{"compound": "Be2F3O3V", "space_group": "C2", "method": "r2SCAN meta-GGA", "volume per atom [Å³/atom]": 14.4}
{"compound": "sodium lithium zinc iodide (NaLi3Zn2I8)", "space_group": "R-3m", "method": "r²SCAN+rVV10", "volume per atom [Å³/atom]": 31.4}
{"compound": "vanadium molybdenum phosphide (VMo2P)", "space_group": "I-42m", "method": "r2SCAN meta-GGA", "volume per atom [Å³/atom]": 13.9}
{"compound": "potassium lutetium zinc germanide (K2Lu3Zn6Ge4)", "space_group": "P-3m1", "method": "r2SCAN meta-GGA", "volume per atom [Å³/atom]": 22.1}
{"compound": "Ag-Sn compound Ag7Sn", "space_group": "Fm-3m", "method": "r2SCAN meta-GGA", "volume per atom [Å³/atom]": 18.0}
{"compound": "NaBeBr3", "space_group": "C2/c", "method": "r²SCAN+rVV10", "volume per atom [Å³/atom]": 25.6}
{"compound": "GeLi2O6Te", "space_group": "R3", "method": "r2SCAN meta-GGA", "volume per atom [Å³/atom]": 10.4}
{"compound": "Ge2O8Pb2Th", "space_group": "R-3m", "method": "r²SCAN+rVV10", "volume per atom [Å³/atom]": 14.0}